According to r²SCAN+rVV10, Ba2In2Sb3 (C2/m) has a total magnetic moment per atom of 0.00 Bohr magnetons per atom.